| formula | symmetry | functional | electric field gradient Vzz at I [×10²¹ V/m²] | I quadrupolar asymmetry parameter ηQ | absolute value of eQV_zz/h at the iodine nucleus [MHz] | highest pure quadrupole resonance frequency of iodine [MHz] |
|---|---|---|---|---|---|---|
| C6H9IO4 | P2_12_12_1 | r2SCAN+rVV10 | 108 | 0.03 | 1788 | 536 |